1. La2SnTe (I41/amd): DFT-r2SCAN B_0 51 GPa
2. Na₃Cu₂FeO₆ (sodium copper iron oxide) (C2/m): r²SCAN+U with the gap of HSE06, with independent particles imaginary part of the film's refractive index at 248 nm 1.21, n_film(248 nm) 1.57
3. LiCrP₂O₇ (C2): Boltzmann equation in r²SCAN+U (remark: without scattering by spins) lattice thermal conductivity anisotropy κ_max/κ_min at 300 K (r2SCAN+U, BTE) 1.64, minimum over directions of the lattice thermal conductivity κ_l at 300 K from Boltzmann transport using r2SCAN with a Hubbard U correction 2.58 W/(m·K), mean phonon thermal conductivity κ_ph at 300 K calculated using r2SCAN with a Hubbard U correction 3.27 W/(m·K)
4. GaAl4Sb5 (I-4), temperature: 900, bands: hse06, carriers: holes, doping: 19: AMSET without the carriers' screening of phonons (r²SCAN's bands fitted to HSE06's, with spin-orbit coupling) μ_p at 900 K from AMSET 108 cm2/V·s, μ_h (AMSET, 900 K, second-best axis) 111 cm2/V·s, Fröhlich scattering fraction for holes in the impurity-free crystal at 900 K 80 %, hole POP scattering rate at 900 K (undoped crystal) 31.1 per ps, AMSET-calculated mobility at 900 K for a hole concentration of 10¹⁹ cm⁻³ 77 cm2/V·s, AMSET electrical conductivity at 900 K for a hole concentration of 10¹⁹ cm⁻³ 124 S/cm
5. intermetallic La₂IrGa (P2₁/m): r²SCAN, from the Fermi surface directionally averaged Drude plasma energy 3.20 eV
6. Ti₅Ge₃ (titanium germanide) (P6₃/mcm): linear response in r²SCAN electron-phonon coupling parameter λ_el-ph 0.26
7. SnO₂ (tin oxide) (P4₂/mnm), temperature: 300: Boltzmann equation in PET-MAD, on a structure that the potential relaxed and DFT didn't mean lattice thermal conductivity κ_L at 300 K (BTE, machine learning potential) 44.70 W/(m·K), κ_L along the highest-κ_L direction (BTE, MLIP, 300 K) 59.07 W/(m·K), LTC in the most thermally resistive direction at 300 K from the phonon Boltzmann equation with MLIP force constants 37.51 W/(m·K), MLIP-based Boltzmann-transport lattice thermal conductivity anisotropy (highest/lowest direction) at 300 K 1.57, orientation-averaged phonon thermal conductivity at 300 K excluding phonon-isotope scattering (BTE with MLIP force constants) 47.35 W/(m·K), average phonon linewidth as a percentage of frequency at 300 K from a BTE calculation with a machine learning potential (MLP) 0.70 % [experimental value: thermal conductivity = 0.295 W/(cm K), or 29.5 W/(m K) (ceramic, 338.2 K, 98 wt% SnO2, bulk density 6.5 g/cm3)]
8. BaAu2GeSe4 (C2221): r²SCAN, of the electrons alone, at long wavelengths Δn 0.380, index of refraction (n) 2.829
9. CuAlSeS (I2₁2₁2₁): DFT-HSE06 heat of formation -0.89 eV per atom
10. HfAsTe (Immm), temperature: 300: Boltzmann equation in the hybrid HSE06 phonon ⟨Γ/ω⟩ at 300 K (HSE06, BTE) 0.30 %, ratio of coherences' conductivity κ_C to total lattice thermal conductivity at 300 K (Boltzmann equation, HSE06) 0.53 %
11. Sr₅Ta₄O₁₅ (strontium tantalum oxide) (P-3m1): a fit to the RPA's screening (on r²SCAN's bands) range-separation parameter μ 1.41 Å⁻¹
12. ZnIn2SnP4 (I-42m): r²SCANh, of the electrons alone, at long wavelengths Δn 0.007, index of refraction (n) 3.064
13. AlAsO3 (R-3): r²SCAN+rVV10, from the elastic constants v_L (polycrystal) 5.16 km s⁻¹, polycrystalline transverse sound velocity 3.06 km s⁻¹, Debye characteristic temperature from elastic data 315 K
14. Pd₃Pb₂Sb (palladium lead antimonide) (Cmc2₁), (021) surface plane: r²SCAN+rVV10 specific surface energy 0.97 J m⁻²
15. MnP-type PtGe (Pnma): DFT-r2SCAN transport spin polarisation P_t (negative for minority spin) 0.00 %, min. plasma freq. over all directions 4.24 eV, ω_p (maximum over directions) 4.90 eV, resistivity × mean free path (ρλ) 18.6 10⁻¹⁶ Ω m², (ρλ)_min (best transport axis) 16.5 10⁻¹⁶ Ω m², ρλ along the worst axis 20.9 10⁻¹⁶ Ω m²
16. ThNbSi₃ (thorium niobium silicide) (P6₃/mmc): DFT-r2SCAN heat of formation -0.67 eV per atom
17. As2Se5 (Fdd2): DFT-r2SCAN B_0 8 GPa
18. NbReSi (niobium rhenium silicide) (Ima2): DFT-r2SCAN mean atomic volume 15.0 Å³ per atom
19. HfTi3N4 (Pm-3m): DFT-r2SCAN theoretical density 7.76 g/cm3, E_compound − E_competing phases 37 meV atom⁻¹, cohesive energy E_c 6.85 eV per atom, electronic density of states at the Fermi level N(E_F) 0.41 per eV per atom
20. TmTaB4 (P6/mmm): DFT-r2SCAN ratio of the second-largest to the largest principal plasma energy 1, flat-surface absorptance averaged over the solar spectrum 45 %, luminous transmittance in daylight (10 nm film) 22 %, localised surface plasmon Q factor (−ε_1/ε_2) for 633 nm light 0.00, optical reflectivity at a wavelength of 633 nm 55 %, difference in %R between polarizations (λ = 633 nm) 0 points
21. Ba2Sc2O5 (Pbam): DFT-HSE06 mean atomic volume 15.6 Å³ per atom
22. Ti₂VO₄ (titanium vanadium oxide) (C2/m), temperature: 300: Boltzmann equation in r²SCAN+U (remark: without scattering by spins) Tr(κ_ph)/3 at 300 K from the phonon Boltzmann equation at the r2SCAN+U level 18.97 W/(m·K), r2SCAN+U phonon thermal conductivity at 300 K in the direction of poorest heat conduction 13.92 W/(m·K), maximum-to-minimum directional phonon thermal conductivity ratio at 300 K from r²SCAN+U 1.59
23. Li4Ag4Cd3 (Immm): r²SCAN, with independent particles imaginary part of the film's refractive index at 193 nm 1.27, n_film(193 nm) 0.73
24. Cd5SeS4 (Cmc21), temperature: 300: DFT-r2SCAN lattice thermal conductivity κ_L in the c direction at 300 K from the phonon BTE with the r2SCAN functional 7.95 W/(m·K)